Computed values

| crystal | case | theory | remark | result |
|---|---|---|---|---|
| non-crystalline In-Ga oxide of metal composition In:Ga = 2:1 | O atom (of a hydroxyl; neighbours Ga at 1.92 Å (which has 4 O), Ga at 2.17 Å (5 O), In at 2.37 Å (6 O); H at 0.994 Å; 0.99 Å from the defect) at interstitial H (charge +1; as a hydroxyl; nearest metals Ga at 2.2 Å, Ga at 2.5 Å, In at 2.7 Å, In at 2.8 Å and Ga at 2.8 Å) | r2SCAN meta-GGA | such values missed their lab check; a learned potential made the glass | ¹⁷O C_Q 4.56 MHz; quadrupolar asymmetry parameter ηQ 0.73 |
| aqueous conversion of [Ru(NH3)5(H2O)2]⁴⁺ (capped trigonal prismatic, singlet) to [Ru(NH3)5(H2O)]⁴⁺ (octahedral, triplet) | balanced by liquid water | LC-ωPBE-D3(BJ)/SMD//B3LYP-D4 with no outer waters | not checked against measurements | standard-state Gibbs free energy change (25 °C) -15.6 kJ/mol |
| gas-phase protolysis Rh(hfac)(CO)2 + (CH3)3CNH2 → Rh((CH3)3CNH)(CO)2 + Hhfac | Hhfac: hexafluoroacetylacetone (enol), hfac: hexafluoroacetylacetonate | collision-limit rate theory on PW6B95-D3(BJ)//ωB97X-D3(BJ) | the same calculation in ωB97M-V missed its lab check on rates; no saddle was found, and the real rate may be far lower | upper limit to log₁₀ k at 100 °C (high-pressure limit, k in cm³ molecule⁻¹ s⁻¹) -29.4; upper limit to log₁₀ k at 200 °C (high-pressure limit, k in cm³ molecule⁻¹ s⁻¹) -24.9; upper limit to log₁₀ k at 300 °C (high-pressure limit, k in cm³ molecule⁻¹ s⁻¹) -22.0; upper limit to log₁₀ k at 400 °C (high-pressure limit, k in cm³ molecule⁻¹ s⁻¹) -19.9 |
| SiH3 adsorbate on the NiSi(111) slab with mixed Ni–Si termination and a pre-existing adlayer of 2.6 PF3 units per nm² | 1.16 nm² cell | rev-vdW-DF2 | this method missed its lab check on clean surfaces | formation energy referenced to gas-phase SiH4 and H2 -0.90 eV; ΔE_ads relative to the clean surface (positive = weaker adsorption) -0.03 eV |